According to HSE, BaCu2(AsO4)2 [P-1] has a calculated VBM–CBM gap of 4.1 eV. According to r²SCAN, CeSbOSe2 [P2_1/m] has a net spin moment of 0.2 μB/atom.